Calculated properties

formula	symmetry	functional	remark	result
Y4N2Te3	C2/m	r2SCAN meta-GGA	-	volume per atom 25.4 Å³ per atom
BaGaLiMgN4Si	I4_1/a	r2SCAN+rVV10	-	volume per atom 12.3 Å³ per atom
CaLa4Te4	I4/m	r2SCAN meta-GGA	-	density 5.63 g/cm^3; energy relative to the most stable decomposition products 111 meV atom⁻¹; cohesion energy 4.53 eV/atom; density of states at the Fermi level 0.71 per eV per atom
Cu3HfO12Ta3	R-3	r2SCAN meta-GGA	the magnetic order is undecided	maximum on-site magnetic moment 0.48 Bohr magnetons; magnetic polarization J 0.11 T; absolute spin polarisation at the Fermi level 100 %; energy by which FM order is favored over the best competing order 4 meV per magnetic atom